| crystal | space group | functional | remark | net magnetic moment [μB/atom] |
|---|---|---|---|---|
| SrBaRu2O6 | Fm-3m | DFT-r2SCAN | doubtful | 0.48 |
| Mn6GaGe | P4/mmm | DFT-PBEsol | - | 1.33 |